Mo6CoNiB6 in C2/m
functional: MACE-MPA-0 (machine-learned potential)
formation energy: -0.5 eV per atom

rutile MgF2 in P42/mnm, neutral F vacancy, under +1.5% of biaxial strain in the (001) plane, 24-atom cell
functional: DFT-PBE
total magnetic moment per cell: 1 μ_B
largest local spin magnetic moment μ_spin: 0.040 μ_B

Nb2S2TeSe, 2D form
functional: PET-MAD-S 1.6 (machine-learned potential)
mixing enthalpy ΔH_mix with respect to NbSSe and NbSTe in the same 2D structure: 3.865 meV/atom

FePtNi6 in P4/mmm
functional: MACE-MPA-0 (machine-learned potential)
c44: 126.1 GPa
Poisson's ratio νH in the Hill approximation: 0.307

K2NiF4-type Cs2AgF4 (001) in I4/mmm, 22.2 Å thin film
functional: DFT (r2SCAN)
remark: doubtful: it includes the strain energy of another functional's geometry
E_surf: 0.1 J m⁻²

InSb3Se2Te4 in Pm, 2D form, 1-layer-thick film
functional: PBE+D3(BJ)
cleavage energy Ecl: 0.5 J m⁻²

ordered Bi4Te2.5Se0.5 in P2/m
functional: PET-OMAD-S+D3(BJ) (machine-learned potential)
bulk modulus B: 46 GPa

MgZnF4 in P-421m
functional: DFT-PBE
unit-cell parameter a: 4.747 angstrom
c lattice constant: 6.269 angstrom
calculated density: 3.896 g/cm^3
average nearest-neighbor distance ⟨dNN⟩: 2.027 angstrom
shortest interatomic distance d_min: 2.022 angstrom